Calculated properties

## free-standing (101) slab of tetragonal (P42/nmc) ZrO$_2$ with 6 cation layers, indexed on a 3.6 × 3.6 × 5.2 Å cell, with 2 H2O taken up on each face, doped with 1 Sr for Zr and 1 O vacancy per 45 Å² cell, dopants in the second cation layer
r²SCAN on r²SCAN+rVV10 geometries results
remark: not checked against measurements; includes a lasting rearrangement of the host
solution energy (taking up rock-salt SrO and giving off monoclinic ZrO2): -0.165 eV per Sr